Calculated properties

According to r2SCAN shifted to the HSE06 gap+SOC, Tl4TeBr2 (space group No. 122) has a long-wavelength limit of the optical refractive index n∞ of 2.99, a high-frequency relative permittivity of 8.96, a refractive index at 589 nm of 3.83, an optical birefringence (λ → ∞) of 0.141, a Δn at 589 nm of 0.301 and a direct absorption edge (α = 1 μm⁻¹) of 1.51 eV.
At the r2SCAN meta-GGA level, Sc6GeTe3Se2 (space group No. 12) shows a L* (CIELAB colour) of 63, a CIELAB a* of -1, a b* of 2 and a chroma C* of 2.
At the HSE06 hybrid DFT level, MgZn2S3 (space group Imm2) shows a calculated minimum direct band gap of 3.70 eV and a calculated band gap in the presence of spin-orbit coupling of 3.68 eV.
According to r2SCAN meta-GGA, CaAgF6 (space group C2/m) has a hull distance of 49 meV atom⁻¹, a cohesion energy of 3.43 eV/atom and a density ρ of 4.20 g/cm³.
At the r2SCAN+SOC level, SO3 (sulfur(VI) oxide) (space group No. 40) shows a valence-band spin splitting Δv of 1 meV and a spin-splitting energy ΔE (CB) of 0.00 meV.
At the r2SCAN meta-GGA level, Ti4PdS8 (space group No. 166) shows a Pd 4d partial density of states at the Fermi level per eV per Pd atom of 0.78, a Ti 3d partial density of states at the Fermi level per eV per Ti atom of 0.76 and a S 3p partial density of states at the Fermi level per eV per S atom of 0.12.
According to r2SCAN meta-GGA, Ga2PdLa (space group No. 166) has a mean atomic volume of 21.4 Å³/atom.
According to r2SCAN+rVV10, ScCmCl6 (space group No. 5) has a Cm-site μ_spin magnitude (incl. SO coupling) of 6.50 Bohr magnetons and a net spin magnetisation including spin-orbit coupling of 6.84 μB per formula unit.
At the r2SCAN meta-GGA level, PbTlCaLi (space group No. 216) shows a mean atomic volume of 26.0 Å³/atom.
According to r2SCAN meta-GGA, SrBr2·2H2O (space group No. 15) has a mean atomic volume of 15.0 Å³/atom.
At the r2SCAN+rVV10 shifted to the HSE06 gap level, C12H19Ga (space group No. 2) shows a direct absorption edge (α = 1 μm⁻¹) of 4.74 eV, a calculated excess of the optical onset over the energy gap of 0.07 eV, a direct absorption edge (α = 10 μm⁻¹) of 4.99 eV, an absorption coefficient at 589 nm from direct transitions of 0.00 per μm and an ideal PCE at 0.5 μm absorber thickness (direct transitions only) of 0.0 %.
At the r2SCAN+rVV10 level, Bi2RuZr3Y3 (space group No. 189) shows a bulk resistivity times mean free path along the axis where the product is largest of 40.8 ×10⁻¹⁶ Ω m² and a spin polarization P of the electric current of 34 %.
At the r2SCAN+U level, Ni3Na3AsO8 (space group No. 2) shows a valence band edge splitting ΔEv between spin channels of 0.95 eV and a CBM offset between the two spin channels of 1.71 eV.
At the r2SCAN meta-GGA level, LaMg9Zn3 (space group C2/m) (remark: metallic, and in good metals electrons carry most of the heat) shows a Pugh's ratio B/G of 1.29, a speed of sound (longitudinal) of 5.41 km s⁻¹, a shear wave velocity of 3.34 km s⁻¹, an average elastic wave velocity vm of 3.68 km s⁻¹, a Debye temperature θD of 396 K and a minimum lattice thermal conductivity κ_min of 0.88 W/m·K.
According to r2SCAN meta-GGA, Ir2YGeSi (space group No. 129) has an average QTAIM charge of Y of 1.83 e, an average QTAIM charge of Ir of -1.67 e, an average QTAIM charge of Ge of 0.29 e and an average QTAIM charge of Si of 1.22 e.
According to r2SCAN meta-GGA, GaZn2Sc2 (space group No. 65) has a bulk resistivity times mean free path along the axis where the product is largest of 14.2 ×10⁻¹⁶ Ω m².
At the r2SCAN meta-GGA level, VNb2Te4 (space group No. 12) shows an electric field gradient Vzz at Nb of -2.68 ×10²¹ V/m², an EFG asymmetry parameter η at the Nb site of 0.29, a magnitude of the Nb quadrupole coupling constant of 20.8 MHz, a maximum niobium nuclear quadrupole resonance (NQR) frequency of 3.44 MHz, an electric field gradient Vzz at V of -0.45 ×10²¹ V/m² and an EFG asymmetry parameter η at the V site of 0.13.
According to r2SCAN meta-GGA, Sn4Mg2Sr (space group No. 15) has a Sr 4d partial density of states at the Fermi level per eV per Sr atom of 0.32, a Sn 5s partial density of states at the Fermi level per eV per Sn atom of 0.074 and a Sn 5p partial density of states at the Fermi level per eV per Sn atom of 0.42.
According to r2SCAN meta-GGA, CuNa5F8 (space group No. 65) has a mean atomic volume of 13.7 Å³/atom.
At the r2SCAN meta-GGA level, kyawthuite (bismuth antimonate) (space group No. 15) shows an average Bader volume of Bi of 17.9 Å3, an average Bader volume of Sb of 9.4 Å3 and an average Bader volume of O of 13.4 Å3.
At the r2SCAN+U level, PbV2(P2O7)2 (space group P-1) shows a magnetic moment per atom of 0.19 Bohr magnetons per atom.
At the r2SCAN meta-GGA level, Nb3Hf (space group No. 63) shows an absorption cross section per unit volume of a small sphere in water from 400 to 700 nm of 16 μm²/μm³ and an absorption cross section per unit volume of a small sphere in water from 700 to 1350 nm of 3.1 μm²/μm³.
At the r2SCAN+U level, FeZnSr2O6 (space group No. 225) shows an average QTAIM charge of Sr of 1.64 e, an average QTAIM charge of Zn of 1.46 e, an average QTAIM charge of Fe of 1.99 e and an average QTAIM charge of O of -1.12 e.
At the r2SCAN+U level, CsFeTi2O6 (space group C2/c) shows a m*_DOS (electrons) of 3.0 m₀, a CB effective density of states at 300 K of 1.3e+20 per cm³, an energy offset of the next same-spin conduction band of 0.02 eV, a hole effective mass of 14 m₀, a density of states effective mass of holes of 11 m₀ and a hole effective density of states (Nv) at 300 K of 9.2e+20 per cm³.
At the r2SCAN meta-GGA level, RhFeS4 (space group No. 14) shows an average Bader volume of Fe of 9.4 Å3, an average Bader volume of Rh of 13.8 Å3 and an average Bader volume of S of 15.7 Å3.
At the r2SCAN meta-GGA level, Hf6ScN (space group No. 15) shows a heat of formation of -0.52 eV/atom.
According to r2SCAN meta-GGA, MnEr2C4 (space group No. 2) has a heat of formation of -0.39 eV/atom.
According to r2SCAN meta-GGA, ScCo2Zn10 (space group Cmcm) has a Co–Zn nearest-neighbor distance of 2.45 Å, a minimum Zn–Zn interatomic distance of 2.53 Å and a Sc–Zn nearest-neighbor distance of 2.93 Å.
At the r2SCAN meta-GGA level, Ga2Cu3Ca2 (space group No. 12) shows a bulk modulus B0 of 61 GPa.
According to r2SCAN meta-GGA, NaLiB2N2H10 (space group P-1) has a B 2p orbital occupancy per atom of 2.4, an occupied B 2p band center relative to the valence band maximum of -2.65 eV, a N 2p orbital occupancy per atom of 4.3, an occupied N 2p band center relative to the valence band maximum of -3.79 eV, a H 1s orbital occupancy per atom of 0.8 and an occupied H 1s band center relative to the valence band maximum of -3.79 eV.
According to r2SCAN+rVV10, AgFrCl2 (space group No. 63) has a hull distance of 0.0 meV atom⁻¹, a density ρ of 5.58 g/cm³ and a heat of formation with spin-orbit effects included of -1.484 eV/atom.
According to r2SCAN meta-GGA, TiTaRhPt (space group I-4m2) has an Im ε_inter at ħω = 3 eV of 20 and an Im ε_inter at ħω = 5 eV of 11.